Compound	Symmetry	Case	Functional	Remark	Result
Zr3Se	-	(110)-oriented film, around 8 angstroms thick, outermost zirconium swapped out for titanium	HSE06 hybrid DFT	-	magnetic moment 0.52 μB per atom
La2Pd6Zn	P-3m1, #164	-	HSE06 hybrid DFT	-	N(E) within ~0.4 eV of E_F 0.199 states/eV per atom
YSiTe3	P-31m, #162	two-dimensional crystal, 3 layers thick	v2-sregTM	-	computed band-gap energy 1.06 eV
TiNb3Si2	Fmm2, #42	-	mBEEF	-	heat of formation -0.59 eV/atom
Ca2RhPd3Ge4	P-4m2, #115	-	DFT (PBEsol)	-	N(E) within ~0.4 eV of E_F 0.444 states/eV per atom; isotropic shear modulus μ (Hill approximation) 38.34 GPa; aggregate Young's modulus Y (VRH) 103.1 GPa; elastic constant C11 149.5 GPa; elastic constant C12 70.49 GPa; elastic constant C13 102.3 GPa
NaNiO2(1 0 0)	Pmmn, #59	11.2-Å-thick slab	DFT (PBEsol)	-	magnetic moment 0.18 μB per atom
RbKZn2P2	P-3m1, #164	-	DFT (PBEsol)	-	hole effective mass (harmonic mean over directions) 0.185 m_0; isotropic shear modulus μ (Hill approximation) 28.33 GPa; aggregate Young's modulus Y (VRH) 68.87 GPa; elastic constant C11 117.8 GPa; elastic constant C12 33.05 GPa
Co4W2Si3Ge	Amm2, #38	-	r2SCAN meta-GGA	-	avg. distance from Ge to its 5 NNs 2.274 angstrom
NbPd	-	(100)-oriented film, ca. 9 Å thick, in the ordered crystal's own setting	DFT (PBEsol)	-	computed band-gap energy 0.00 eV
Ba2V3O9	P21	-	r2SCAN0	doubtful	computed maximum bandgap in the neighbourhood of the Fermi energy 4.152 eV
Rb2KNb3O9	P3m1, #156	-	r2SCAN meta-GGA	-	K_0 105 GPa
Y2SnS	I41/amd, #141	-	HSE06 hybrid DFT	-	N(E) within ~0.4 eV of E_F 0.181 states/eV per atom; isotropic shear modulus μ (Hill approximation) 42.11 GPa; aggregate Young's modulus Y (VRH) 104.9 GPa; elastic constant C11 162.2 GPa; elastic constant C12 20.47 GPa; elastic constant C13 20.06 GPa
K2NiBr5	P4/mmm, #123	substitutional Cl impurity at the Br site (Cl_Br) (5-fold site), substitution level 1/20	DFT (PBEsol)	-	N(E) within ~0.4 eV of E_F 0.234 states/eV per atom; largest local magnetic moment (spin contribution) 0.231 μ_B
Pt2PdCu3(1 1 0)	P4/mmm, #123	7.7-Å-thick slab	HSE06 hybrid DFT	doubtful: it includes the strain energy of another functional's geometry	surface formation energy 1.65 J m⁻²
Ti4Ni4Ge3Si	Pm	Fe substituting for Ni (site 1 of 4), 1 in 8	vdW-DF2	-	N(E) within ~0.4 eV of E_F 0.676 states/eV per atom; spin polarization P close to the Fermi level -3.91 %; total spin magnetic moment of the cell 1.028 μ_B; largest local magnetic moment (spin contribution) 0.868 μ_B
TaWGe2Si2	P4/mmm	(110) surface, 6.9 Å film	DFT (PBEsol)	-	surface formation energy 2.21 J m⁻²
K2TiF5	Immm	(100) surface, 8.0 Å film	r2SCAN meta-GGA	-	EA 1.40 eV
Ta7V6(10-11)	R-3m, #166	12.9-Å-thick slab	HSE12	doubtful: it includes the strain energy of another functional's geometry	surface formation energy 2.95 J m⁻²
SrIr2GaSn	P4/nmm, #129	-	BEEF-vdW	-	N(E) within ~0.4 eV of E_F 0.440 states/eV per atom
KAgF5	-	(100)-oriented film, film thickness ~13 Å, plane indexed on the ordered lattice, Br replacing the outermost F atoms	HSE06 hybrid DFT	-	computed band-gap energy 0.00 eV
Ag3Cu2	I4/mmm	(110) surface, 7.9 Å film	HSE06 hybrid DFT	-	electron work function 4.13 eV
HfZr3CN3	P4mm	(110) surface, 9.1 Å film	HSE06 hybrid DFT	doubtful: it includes the strain energy of another functional's geometry	surface formation energy 1.55 J m⁻²
UTcC2(0 0 1)	Pnma, #62	16.4-Å-thick slab	HSE06 hybrid DFT	-	computed band-gap energy 0.00 eV
Ti3Te2	I4/mmm, #139	neutral Te-site vacancy (V_Te), Ti-rich limit, 45-atom supercell	rVV10	-	formation energy 1.10 eV
Sc9Ga3O2	P-3m1, #164	substitutional Al impurity at the Ga site (Al_Ga) (site 2 of 2), substitution level 1/6	r2SCAN meta-GGA	-	N(E) within ~0.4 eV of E_F 0.837 states/eV per atom
FeMoO4Cl	P4/nmm, #129	two-dimensional crystal, 2 layers thick	r2SCAN+rVV10	not the ground state	computed band-gap energy 1.62 eV
VTaO4	C2/m, #12	neutral Ta-site vacancy (v_Ta), 36-atom supercell	HSE06 hybrid DFT	doubtful	computed maximum bandgap in the neighbourhood of the Fermi energy 1.006 eV
CaIr2Ge2	I4/mmm	Pt substituting for Ir, 1 in 10	optB88-vdW	-	N(E) within ~0.4 eV of E_F 0.300 states/eV per atom
UCoP2	P4/nmm, #129	-	HSE06 hybrid DFT	-	N(E) within ~0.2 eV of E_F 0.451 states/eV per atom; spin polarization P close to the Fermi level 18.35 %; largest local magnetic moment (spin contribution) 1.599 μ_B
MoBiO4(0 1 0)	Pnc2, #30	8.1-Å-thick slab	DFT-LDA	-	magnetic moment 0.16 μB per atom
ZrTi3O8	P-4m2, #115	neutral Ti self-interstitial (Ti_i), 48-atom supercell	DSH	doubtful: the moment doesn't fit the electron count, so bands are partly filled on this k-mesh	computed maximum bandgap in the neighbourhood of the Fermi energy 1.868 eV; computed energy separation between the highest filled and lowest empty states 0.000 eV; total spin magnetic moment of the cell 1 μ_B; largest local magnetic moment (spin contribution) 0.692 μ_B
Ti3Cu4Si2	P-62m	(10-10) surface, 20.9 Å film	DFT (PBEsol)	-	surface formation energy 2.47 J m⁻²